Compound; Space group; Functional; Result
Be2RaAsP; Cmcm, No. 63; BEEF-vdW; "harmonic mean of the directional hole effective masses 0.231 m0; frequency of the highest optical mode at Γ in the computed cell 541.5 cm^-1"
ordered Ga0.6Al0.4P0.4As0.6; R3m, No. 160; r2SCAN; calculated band-gap energy 1.58 eV